Calculated properties

[DFT-PBE] Ti4VC5 [R-3m] (remark: doubtful: it includes the strain energy of another functional's geometry): heat of formation = -0.80 eV/atom
[MACE-MPA-0 (machine-learned potential)] AgPt2YO4 [I4/mmm]: heat of formation = -1.22 eV/atom
[DFT-PBEsol] HfCr [P-6m2]: heat of formation = 0.53 eV/atom
[DFT-PBEsol] phosphorus pentaselenide [Fdd2]: heat of formation = 0.13 eV/atom
[DFT-PBE] LuSr2VO6 [P4/mmm]: heat of formation = -2.83 eV/atom
[MACE-MPA-0 (machine-learned potential)] Zn4SbB3O10 [Cm]: heat of formation = -1.92 eV/atom
[SCAN] Y2Re4GaGeC2 [Amm2] (remark: doubtful: it includes the strain energy of another functional's geometry): heat of formation = -0.38 eV/atom
[DFT-PBEsol] Sn2BiTaO6 [Amm2]: heat of formation = -1.74 eV/atom
[DFT-PBEsol] ordered ZnTe0.25Se0.75 [P-43m]: heat of formation = -0.58 eV/atom
[DFT-r2SCAN] ZrTiN [Pmn21] (remark: doubtful: it includes the strain energy of another functional's geometry): heat of formation = -1.39 eV/atom
[LAK] Sr3HfNb2O9 [P4/mmm] (remark: doubtful: it includes the strain energy of another functional's geometry): heat of formation = -3.26 eV/atom
[DFT (LDA)] Pb2TiSnO6 [Pmm2]: heat of formation = -2.06 eV/atom
[DFT-PBE] CrPtTe4 [P-3m1] (remark: doubtful: it includes the strain energy of another functional's geometry): heat of formation = -0.30 eV/atom
[PBE+D3(BJ)] WMoS4 [Pmn21]: heat of formation = -0.79 eV/atom
[DFT (LDA)] ordered HgS0.25Se0.75 [Cm]: heat of formation = -0.21 eV/atom
[PBE+U] potassium strontium vanadate [P212121]: heat of formation = -2.79 eV/atom
[DFT-r2SCAN] TiVGe4 [F222]: heat of formation = -0.24 eV/atom
[revPBE] Fe5Co3Ni2 [Cmmm] (remark: doubtful: it includes the strain energy of another functional's geometry): heat of formation = -0.03 eV/atom
[DFT-PBE] InNa3O2 [Pmmm]: heat of formation = -0.93 eV/atom
[SevenNet-l3i5 (machine-learned potential)] Li2TaNbO6 [R3]: heat of formation = -2.59 eV/atom
[DFT (LDA)] SbB3N4 [Pmm2]: heat of formation = -0.28 eV/atom
[DFT-PBEsol] SrZnH2F2 [Cmmm]: heat of formation = -1.51 eV/atom
[PET-OMAD-S (machine-learned potential)] ordered Sn0.25Ge0.125Si0.625 [Cmm2]: heat of formation = 0.10 eV/atom
[DFT-PBEsol] Pt3PdGeSi3 [Pm]: heat of formation = -0.66 eV/atom